Formula  Symmetry  Case  Method  Remark  Result
adsorbate-free θ-phase TaN(0001) with Ta as the top layer  -  ordered monolayer of the amine C12H27N (R-NH2 → RNH2*, R = dodecyl), 3.84 molecules per nm², 2 per cell  rev-vdW-DF2  this kind of calculation missed its lab check; such changes were mostly too negative  change in work function on coating -2.54 eV
HBr-adsorbed bixbyite Y2O3(111) (0.5 HBr/nm², initially bare)  -  reaction HBr(g) → HBr(surface, split or whole), 1.94 nm² cell  RPBE//r²SCAN+rVV10  not checked against measurements  mean reaction energy (from zero up to this coverage) -2.78 eV
*HCHO → *CH2 + *O on N(CH3)2*-precovered Mo(110), 4.5 N(CH3)2* nm⁻²  -  1.12 nm² cell  RPBE//rev-vdW-DF2  the layer rearranges into a higher form than its reference, and a lower one may exist  activation barrier from the adsorbed reactant 0.81 eV; reverse activation barrier from the separately adsorbed products 2.25 eV; energy of the transition state less that on the clean surface, both relative to the gas 1.20 eV
hydroxylated monoclinic ZrO2(-111), with 4.5 bridging OH per nm²  -  C atom (bonded to 2 C and 2 Co) of intact adsorbed dicobalt hexacarbonyl tert-butylacetylene, coverage 0.75 per nm²  r²SCAN on r²SCAN+rVV10 geometries  at best metastable, as a reacted form is lower; less sure, as electrons probably drifted into a level that the hole pulls down  Bader charge of C (with the core hole, counting its charge) -1.20 e; adsorbate's gain of Bader electrons with the core hole (which overstates the charge transfer) 0.09
a free-standing (111) film of 5 cation layers cut from monoclinic (P21/c) Hf0.5Zr0.5O2  -  Hf and Zr in alternate planes, with 4 × (O replaced by 2 F) on each face per 49 Å² cell  r²SCAN+rVV10  the same calculation in HSE06 missed its lab check; the k-mesh can miss a band edge  ionisation energy (from the bulk band edge, mean of both faces) 9.85 eV
Ru(acac)3 adsorbed on Al-terminated RuAl(100) precovered with 22.3 Ru per nm²  -  1.61 nm² cell, acac: acetylacetonate  rev-vdW-DF2  the search may have missed a lower arrangement of the layer  net Bader charge on the adsorbate -1.63 e; work function change on adsorption -1.26 eV; highest harmonic wavenumber of the adsorbate 3109 cm-1
a single Pb adatom on Pt(111)  -  -  DFT (PBEsol)  the same calculation in r2SCAN+rVV10 missed its lab check on metal adatoms  adsorption energy from the free atom (negative if bound) -5.063 eV
wz-AlN:In,La with 12.5% In and 12.5% La as percentages of all cation sites  -  stress-free, one quasi-random Al36In6La6N48 cell, uniform polarization reversal through the layered hexagonal structure  HSE06 on r²SCAN+rVV10 geometries  -  calculated band gap (at the transition state) 2.61 eV
the reaction SiH3Cl* → SiH3* + Cl* on Si-terminated PtSi(011) (axes b < a < c) precovered with 3.8 CH2CHCH2 per nm²  -  1.58 nm² cell  harmonic transition-state theory on RPBE//rev-vdW-DF2  the barrier may be too high, as the path starts above the reactants' lowest state; the reactant is unbound in this method, so this means little  log10 of the forward rate constant in s⁻¹ (200 °C) -4.2; log10 of the forward rate constant in s⁻¹ (300 °C) -1.5; log10 of the forward rate constant in s⁻¹ (400 °C) 0.4
(101) surface of α-cristobalite SiO2 with 4.9 Q³ silanols per nm²  -  reaction O-SiH2(NEt2)* + N2H4 → O-SiH2(NHNH2)* + HNEt2 (co-reactant's ligand exchange; following O-H* + SiH2(NEt2)2 → O-SiH2(NEt2)* + HNEt2; the grafted Si is bonded to one O of the surface), 1.63 nm² cell  transition-state theory on RPBE//r²SCAN+rVV10  r2SCAN+rVV10 missed its lab check on barriers; a higher saddle may lie on the way  log10 of the rate of crossing the barrier in s⁻¹ (from the gas at 1 Torr, per free site, 100 °C) -11.0; log10 of the rate of crossing the barrier in s⁻¹ (from the gas at 1 Torr, per free site, 200 °C) -8.8; log10 of the rate of crossing the barrier in s⁻¹ (from the gas at 1 Torr, per free site, 300 °C) -7.3; log10 of the rate of crossing the barrier in s⁻¹ (from the gas at 1 Torr, per free site, 400 °C) -6.2; log10 of the rate constant of crossing the barrier in s⁻¹ (from the adsorbed state, 100 °C) -3.0; log10 of the rate constant of crossing the barrier in s⁻¹ (from the adsorbed state, 200 °C) 0.0
wurtzite AlN  P63mc  Pt on Al's site, charge +1, 2 unpaired electrons, no free-carrier scattering, 1e20 defects/cm³  r²SCAN + T-matrix and Boltzmann transport  this method missed its lab check on dopants that give free carriers; the defect's scattering is probably a little low; leaves out scattering by the defect's spin or reorientation  mean phonon-defect scattering rate (2 THz) 110 ns⁻¹; mean phonon-defect scattering rate (3 THz) 100 ns⁻¹; mean phonon-defect scattering rate (4 THz) 48 ns⁻¹; mean phonon-defect scattering rate (6 THz) 71 ns⁻¹; mean phonon-defect scattering rate (8 THz) 100 ns⁻¹; mean phonon-defect scattering rate (12 THz) 120 ns⁻¹
interstitial H in amorphous In-W oxide (In:W = 5:1)  -  165-atom sample no. 1  r²SCAN + transition-state theory  a learned potential made the glass; not checked against measurements  ratio of the proton's diffusivity to the deuteron's (at 100 °C) 1.5; ratio of the proton's diffusivity to the deuteron's (at 200 °C) 1.5; ratio of the proton's diffusivity to the deuteron's (at 300 °C) 1.5; ratio of the proton's diffusivity to the deuteron's (at 400 °C) 1.5
near-interface Si dangling bond (back bonds: 2 Si, 1 O) in Al2O3 on Si(001)  -  0.6 Å into the Si from interface 2, the lower (001) face of Si against Al2O3, total charge 0, reaction: Si• + HF → Si-F + H  hybrid DFT (HSE06)  one path at one site in one model; the released atom ends up bonded, not free; an end point may not be fully relaxed; more than one step, with one saddle converged; not checked against measurements  reverse barrier 1.82 eV
a-InGaO (In:Ga = 2:1)  -  In atom (bonded to 5 O at 2.05 to 2.23 Å), defect-free, quenched sample 3  LAK on r²SCAN geometries  such values missed their lab check, which had only other elements; a learned potential made the glass  quadrupole coupling C_Q of ¹¹⁵In 102 MHz
dangling orbital on indium coordinated by two P and one O in the vicinity of the interface that Al2O3 forms with the In-terminated (001) surface of InP  -  0.5 Å into the InP from interface 1, the upper cation-terminated (001) face of InP against Al2O3, total charge 0, reaction: In-H → bare In + H on a nearby anion  HISS + transition-state theory with a kT/h prefactor  one path at one site in one model; not checked against measurements  log10 of the zero-point-corrected forward rate per second (at 125 °C) -0.8; log10 of the zero-point-corrected forward rate per second (at 400 °C) 5.0; log10 of the zero-point-corrected reverse rate per second (at 125 °C) 7.5; log10 of the zero-point-corrected reverse rate per second (at 400 °C) 9.9
2H-MoTe2 (P63/mmc) containing 1.6×10²¹ cm⁻³ substitutional Br_Te defects (6.25% of Te sites)  -  bulk layered crystal, periodic array of neutral dopants, at the undoped r2SCAN+rVV10 lattice, site symmetry m, no spin-orbit coupling  HSE06 on r²SCAN+rVV10 geometries  not checked against measurements; another form is close in energy, and other methods may prefer it; one dopant per cell can't show mixed charge states  number of free carriers per dopant in the host's bands 0.00
am-Ga2O3  -  O atom (bonded to 3 Ga; 3.36 Å from the defect) at an O vacancy (charge +2; the missing O was bonded to 3 Ga; nearest metals Ga at 1.6 Å, Ga at 2.0 Å, Ga at 2.1 Å, Ga at 3.6 Å and Ga at 3.6 Å)  DFT (r2SCAN)  such values missed their lab check; a learned potential made the glass; includes a lasting rearrangement of the glass  quadrupole coupling C_Q of ¹⁷O 6.57 MHz; field-gradient asymmetry η 0.82
bare hexagonal La2O3(0001)  -  band of the umbrella of CH3 bonded to Si (3 modes per cell) at the reacting site after the step SiMe3(NMe2) → SiMe3* + NMe2*, 1.2 nm² cell  r²SCAN+rVV10  such values missed their lab check in r2SCAN+rVV10; the product may have lower forms  harmonic wavenumber (intensity-weighted mean) 1270 cm-1; harmonic wavenumber with D in place of H 1006 cm-1
reaction Rh(CH2CHCHCH2)(Cp)* → Rh(CH2CHCHCH2)* + (Cp)* on Rh(111) precovered with 5.7 NH per nm²  -  1.57 nm² cell  harmonic transition-state theory on r²SCAN+rVV10//rev-vdW-DF2  the same calculation in rev-vdW-DF2 missed its lab check on clean surfaces' barriers; an adsorbate's ring lies on the surface, and has nearly left its metal; an adsorbed state may be short-lived; the slab's lower magnetic state isn't used; may be too fast, as any rise to the separated fragments isn't counted  log10 of the forward rate constant in s⁻¹ (200 °C) 11.9; log10 of the forward rate constant in s⁻¹ (300 °C) 12.1; log10 of the forward rate constant in s⁻¹ (400 °C) 12.2
bixbyite In2O3  -  Ti_In–O_i complex, charge +2, spin 1/2, on the In site with 6 O at a mean 2.19 Å, about C1 symmetry, nucleus: In with 6 O at 2.13 to 2.24 Å, 4.94 Å from the atom with the most spin  DD-PBE0 on HSE06 geometries  -  net spin on the atom (in its Voronoi cell) 0.000 electrons
hydrolysis of the Si-Si bond in Si(OH)3-SiH2SiH3 (a cluster model of silicon) in aqueous solution  -  3 further explicit waters, in pure water, associative path  ωB97M-V/SMD//B3LYP-D4  this method missed its lab check  electronic energy of the product complex relative to the separated reactants -137.6 kJ/mol
amorphous In-Ga-Zn oxide (In:Ga:Zn = 2:1:3)  -  O atom (neighbours Ga at 1.82 Å (which has 4 O), Zn at 1.90 Å (4 O), In at 2.21 Å (6 O), In at 2.63 Å (6 O)), defect-free, quenched sample 3, 1 eV broadening, energy scale calibrated to ZnO's measured peak  r²SCAN with a full core hole  such values missed their lab check; a learned potential made the glass  onset of the O K-edge absorption (where the cross-section reaches 0.25 Mb) 532.19 eV; centroid of the O K-edge absorption (over 528 to 548 eV) 538.59 eV; peak energy of the O K-edge absorption (1st of 3 peaks) 533.9 eV; peak energy of the O K-edge absorption (2nd of 3 peaks) 538.2 eV; peak energy of the O K-edge absorption (3rd of 3 peaks) 546.0 eV
hydroxylated α-Al2O3(0001), with 15.3 bridging OH per nm²  -  band of the O-H stretch of OH bonded to two Al (3 modes per cell) at the reacting site after the step O-H* + HfI4 → O-HfI3* + HI, 1.4 nm² cell  rev-vdW-DF2  not checked against measurements; the product may have lower forms  infrared intensity (per cell, field normal to the surface) 94 km/mol
amorphous In-Zn oxide (In:Zn = 2:1)  -  In atom (bonded to 5 O; to 6 O without the defect; 2.06 Å from the defect) at an O vacancy (charge +2; the missing O was bonded to 4 In; nearest metals In at 2.1 Å, In at 2.3 Å, In at 2.5 Å, In at 2.6 Å and In at 3.3 Å)  LAK on r²SCAN geometries  such values missed their lab check, which had only other elements; a learned potential made the glass  quadrupole coupling C_Q of ¹¹⁵In 163 MHz